compound  space group  system  method  remark  result  experimental value
Ta4Pd  I4/m, No. 87  under 7.5 GPa pressure  BEEF-vdW  -  electronic density of states near the Fermi level (within about 0.2 eV) 0.899 states/eV per atom  -
Ba2MgN6Si6O6  R-3, No. 148  -  mBJ  -  CBM effective mass 0.66 m0  -
calcium-ferrite-type CaV2O4  -  -  optB88-vdW  -  near-EF spin polarization 95.90 %; max. atomic spin moment ms 1.856 μ_B  ordered moment = 1 μB (orthorhombic, for V, 4.2 K)
GaB4AsSb4  R3m, No. 160  -  PBEsol  -  formation energy from the elements 0.26 eV per atom  -
Sc3SbIn2F14  Imm2  -  r2SCAN  -  lattice constant a 6.686 angstrom; b 8.307 angstrom; lattice parameter c 10.94 angstrom; crystal density 4.113 g/cm3; average nearest-neighbor distance 2.158 angstrom; shortest F nearest-neighbour distance 1.991 angstrom  -
RbPbBi  P63mc, No. 186  -  GW (G0W0 from HSE06)  -  calculated minimum direct energy gap 0.679 eV  -
MgTiBr6  R-3, No. 148  -  WC  -  formation energy from the elements -1.48 eV per atom  -
TiCu2Zn  P4/mmm, No. 123  -  MACE-MPA-0 (machine-learned potential)  doubtful: it relaxed to a cell whose proportions differ from the given one's by over 8%; without LO-TO splitting  maximum zone-center phonon frequency (no LO-TO splitting) 226 cm^-1  -
In3P2As  Immm, No. 71  -  HSE06  doubtful: it includes the strain energy of another functional's geometry  formation energy from the elements -0.03 eV per atom  -
Pd3Cd7  Im-3m, No. 229  -  HSE06  -  calculated band gap Eg 0.00 eV  -
Mn2Pd3Ag4Au2  C2/m, No. 12  AFM, alternating (001) planes  r2SCAN+rVV10  -  net magnetization 0.00 Bohr magnetons per atom  -
Cd6Ni2Pt  P-3m1, No. 164  -  PBEsol  -  V/N 17.0 Å3/atom  -
NiAgCu2  P2/m, No. 10  biaxially strained by +2% in the (100) plane  r2SCAN  -  electronic density of states near the Fermi level (within about 0.2 eV) 0.471 states/eV per atom; average Fermi velocity 5.407 10⁵ m/s; energy relative to the unstrained structure 7.858 meV per atom; half-trace of the in-plane stress tensor (compression negative) 4.857 GPa  -
BaGe7P12  R-3, No. 148  biaxially strained by -1% in the (0001) plane  PBEsol  -  V/N 20.9 Å3/atom  -
Hf3TiC2S2  P-6m2  -  LDA  doubtful: it includes the strain energy of another functional's geometry  energy relative to the P3m1 ordering 1.802 meV per atom  -
CsNiS2  Immm  -  PBEsol  -  calculated band gap Eg 0.00 eV  -